Calculated properties

Within r2SCAN+rVV10, a free-standing (110) slab of cubic (Fm-3m) ZrO$_2$ with 3 cation layers (bare surfaces, constrained to its original symmetry) (remark: not checked against measurements) is found to have a parent-crystal ΔE vs. bulk monoclinic (P21/c) of 138.1 meV per cation. a free-standing (111) slab of cubic (Fm-3m) HfO$_2$ with 5 cation layers (in-plane lattice relaxed, with areas as cut, bare, held to its symmetry) was studied in PBEsol on r2SCAN+rVV10 geometries (remark: not checked against measurements), where its parent-crystal ΔE vs. bulk monoclinic (P21/c) equals 203.4 meV per cation. Within r2SCAN on r2SCAN+rVV10 geometries, a substrate-free Hf$_{0.5}$Zr$_{0.5}$O$_2$ film with a thickness of 5 cation layers, cut parallel to the (111) plane of the polar Pca21 crystal (spontaneous polarization along c, Hf/Zr/Hf/Zr plane sequence, top and bottom surfaces each with 4 H$_2$O added per 45 Å²) (remark: not checked against measurements) is found to have a parent-crystal ΔE vs. bulk monoclinic (P21/c) of 54.6 meV per cation.